First-principles data

With r2SCAN+rVV10, we obtain for cubic Cs₂BiCuBr₆ (cesium bismuth copper bromide) in #225 a mean energy of the filled copper 3d states measured from the valence band edge of -1.25 eV, a 4p orbital population per Br atom (occupied states) of 5.5 and a mean energy of the filled bromine 4p states measured from the valence band edge of -3.08 eV. With r2SCAN+U, we obtain for Cs3Pu2Br9 in P-3m1 a mean energy of the filled bromine 4p states measured from the valence band edge of -1.94 eV. With r2SCAN+rVV10, we obtain for orthorhombic Au2 Cs1 P1 Se4 in #23 a mean energy of the filled selenium 4p states measured from the valence band edge of -2.81 eV. Calculations on monoclinic SnIr₂S₅ (tin iridium sulfide) in #10 with r2SCAN+rVV10 yield a mean energy of the filled sulfur 3p states measured from the valence band edge of -3.92 eV. Calculations on monoclinic intermetallic Ba₃Ga₂Bi₄ in #15 with r2SCAN+rVV10 yield a mean energy of the filled bismuth 6s states measured from the valence band edge of -10.79 eV, a 6p orbital population per Bi atom (occupied states) of 4.1 and a mean energy of the filled bismuth 6p states measured from the valence band edge of -2.03 eV. Calculations on monoclinic C₆H₄Br₂S in #14 with r2SCAN+rVV10 yield a mean energy of the filled bromine 4p states measured from the valence band edge of -3.21 eV. With r2SCAN+U+rVV10, we obtain for triclinic TlCoCl₄ (thallium cobalt chloride) in #2 a mean energy of the filled chlorine 3p states measured from the valence band edge of -1.95 eV. With r2SCAN+rVV10, we obtain for orthorhombic Ba₂CeGaS₅ (barium cerium gallium sulfide) in #36 a mean energy of the filled gallium 4s states measured from the valence band edge of -8.78 eV, a 4p orbital population per Ga atom (occupied states) of 1.7, a 3p orbital population per S atom (occupied states) of 4.9 and a mean energy of the filled sulfur 3p states measured from the valence band edge of -3.16 eV. Calculations on monoclinic Bi1 Ge1 Rb1 Se3 in #11 with r2SCAN+rVV10 yield a mean energy of the filled germanium 4s states measured from the valence band edge of -7.24 eV, a 4p orbital population per Ge atom (occupied states) of 2.2, a 4p orbital population per Se atom (occupied states) of 4.6 and a mean energy of the filled selenium 4p states measured from the valence band edge of -2.29 eV. With r2SCAN+rVV10, we obtain for Ag2GeBr4 in Fdd2 a mean energy of the filled bromine 4p states measured from the valence band edge of -2.74 eV. With r2SCAN+rVV10, we obtain for CuPaSn2S5 in Cmc21 a mean energy of the filled tin 5s states measured from the valence band edge of -5.74 eV, a 5p orbital population per Sn atom (occupied states) of 1.6, a 3p orbital population per S atom (occupied states) of 4.5 and a mean energy of the filled sulfur 3p states measured from the valence band edge of -3.39 eV. With r2SCAN+rVV10, we obtain for triclinic Ge1 Hg1 S3 in #2 a mean energy of the filled sulfur 3p states measured from the valence band edge of -2.39 eV. Calculations on monoclinic Br5 I1 Rb2 U1 in #8 with r2SCAN+U yield a mean energy of the filled iodine 5p states measured from the valence band edge of -1.14 eV, a 4p orbital population per Br atom (occupied states) of 5.4 and a mean energy of the filled bromine 4p states measured from the valence band edge of -1.94 eV. With r2SCAN+rVV10, we obtain for Ba2LaGaTe5 in Cmc21 a mean energy of the filled gallium 4s states measured from the valence band edge of -6.65 eV, a 4p orbital population per Ga atom (occupied states) of 1.9, a 5s orbital population per Te atom (occupied states) of 1.8, a mean energy of the filled tellurium 5s states measured from the valence band edge of -10.10 eV, a 5p orbital population per Te atom (occupied states) of 4.8 and a mean energy of the filled tellurium 5p states measured from the valence band edge of -1.59 eV. With r2SCAN+rVV10, we obtain for orthorhombic RaCeAgSe₃ (radium cerium silver selenide) in #63 a mean energy of the filled selenium 4p states measured from the valence band edge of -2.89 eV. Calculations on triclinic In2 S2 Se2 Zn1 in #1 with r2SCAN+rVV10 yield a mean energy of the filled selenium 4p states measured from the valence band edge of -2.11 eV, a 3p orbital population per S atom (occupied states) of 4.8 and a mean energy of the filled sulfur 3p states measured from the valence band edge of -2.44 eV.